{"formula": "Pnma NiGe(001) on I41/a CaWO4(001)", "xc": "r2SCAN+rVV10", "remark": "this method failed a lab check: work of separation", "work of separation [J/m²]": 0.475}
{"formula": "Ta3Bi on amorphous HfO2", "xc": "r²SCAN", "remark": "a learned potential made the glass; this method failed a lab check: effective work function on HfO₂", "effective work function [eV]": 3.76}